Simulation summary

## diamond cubic Si in Fd-3m, (001) surface, 13.7 Å film, hydrogen-capped
r2SCAN results
E_vac − E_CBM: 3.83 eV

## (0 1 0)-oriented orthorhombic In₂O₃ surface in Pbcn, film 5.5 angstroms in thickness
PBEsol results
average nearest-neighbor distance: 2.086 angstrom
z_max − z_min of the slab's atomic positions: 4.792 angstrom
minimum interatomic distance: 2.009 angstrom

## rhombohedral InGaO₃ in R3c
PW91 results
remark: doubtful: it includes the strain energy of another functional's geometry
energy relative to the composition-weighted average of In₂O₃ and Ga₂O₃ in their R3̄c forms: 24.32 meV per atom

## trigonal Mg₃Cd₃S₅Se in P3m1, neutral Se_S (site 2 of 5), supercell of 36 atoms
PBE results
average outward displacement of the defect's nearest neighbors: 0.091 angstrom
maximum atomic displacement in the host lattice: 0.119 angstrom